Calculated properties

Crystal, Case, Method, Remark, "Electronic energy change of the reaction, ΔE [eV]", "Gibbs reaction energy at 200 °C, all gases at 1 bar each [eV]", "Gibbs reaction energy at 300 °C, all gases at 1 bar each [eV]", "Gibbs reaction energy at 400 °C, all gases at 1 bar each [eV]"
the reaction TiCpCl3(g) + 7/2 SiH2I2(g) → TiSi2(s) + 3/2 SiCl2(g) + 5/2 C2H2(g) + 7/2 H2(g) + 7 I(g), -, rev-vdW-DF2, "this method missed its lab check, putting depositions too far uphill", 20.30, 14.26, 13.09, 11.91
the reaction Rh(hfac)(CO)2(g) + 5/2 H2(g) → Rh(s) + 2 CF3CHO(g) + 2 CO(g) + CH4(g), hfac: hexafluoroacetylacetonate, optB88-vdW//rev-vdW-DF2, "this method missed its lab check, putting depositions too far uphill", 1.04, -0.35, -0.68, -0.99
the reaction Co(CH2CHCH2)(CO)3(g) + 1/6 (CH3)2NNH2(g) → Co(s) + 3/2 CH2CCH2(g) + 3/2 CO2(g) + 1/3 HCN(g), -, optB88-vdW//rev-vdW-DF2, "this method missed its lab check, putting depositions too far uphill", 1.51, -0.05, -0.34, -0.63
reaction Cu(hfac)(cod)(g) + 11/2 O3(g) → Cu(s) + cod(g) + 5/4 CF4(g) + 15/4 CO2(g) + 11/2 O2(g) + HF(g), "cod: 1,5-cyclooctadiene, hfac: hexafluoroacetylacetonate", r2SCAN+rVV10//rev-vdW-DF2, "this method missed its lab check, putting depositions too far uphill", -22.23, -26.47, -27.35, -28.20
reaction Ir(CH2CHCH2)(CO)3(g) + 3 (CH3)2NNH2(g) → Ir(s) + 3 CH3NCH2(g) + 3 HCN(g) + 3 CO(g) + 11/2 H2(g), -, rev-vdW-DF2, "this method missed its lab check, putting depositions too far uphill", 7.33, -1.45, -2.92, -4.41
net deposition reaction 5 TiI₄(gas) + 4 SiCl₄(gas) + 18 H₂(gas) = Ti₅Si₄(solid) + 16 HCl(gas) + 20 HI(gas), -, optB88-vdW//rev-vdW-DF2, "this method missed its lab check, putting depositions too far uphill", 29.39, 22.18, 20.79, 19.42
the reaction Ni(CH2CHCH2)2(g) + 3 [Al(CH3)2Cl]2(g) → NiAl(s) + 2 Al(CH2CHCH2)(CH3)2(g) + 3 Al(CH3)Cl2(g) + 5 CH3(g), -, r2SCAN+rVV10//rev-vdW-DF2, "this method missed its lab check, putting depositions too far uphill", 10.72, 5.57, 4.63, 3.70
reaction NiCp(NO)(g) + 4 N2O(g) → Ni(s) + 5 CO(g) + 5/2 H2(g) + 9/2 N2(g), -, rev-vdW-DF2, "this method missed its lab check, putting depositions too far uphill", -5.40, -11.31, -12.35, -13.40
the reaction Zr(N(CH3)2)3Cp(g) + Si2H6(g) → ZrSi2(s) + 3 CH3NCH2(g) + 5/2 C2H4(g) + 2 H2(g), -, optB88-vdW//rev-vdW-DF2, "this method missed its lab check, putting depositions too far uphill", 3.86, -0.13, -0.90, -1.66
reaction Sc(N(CH3)2)3(g) + 3 SiH2I2(g) → ScSi(s) + 2 SiHI3(g) + 3 CH3NCH2(g) + 7/2 H2(g), -, r2SCAN+rVV10//rev-vdW-DF2, "this method missed its lab check, putting depositions too far uphill", 2.99, -0.19, -0.74, -1.31
the reaction MoCp2Cl2(g) + CH3OH(g) → Mo(s) + 2 CpH(g) + CO(g) + 2 HCl(g), -, rev-vdW-DF2, "this method missed its lab check, putting depositions too far uphill", 2.78, 0.18, -0.28, -0.74
reaction HfCp2Cl2(g) + SiH3CH3(g) → HfSi(s) + 15/7 CpH(g) + 2/7 CH4(g) + 2 HCl(g), -, RPBE//rev-vdW-DF2, "this method missed its lab check, putting depositions too far uphill", 3.57, 1.88, 1.55, 1.22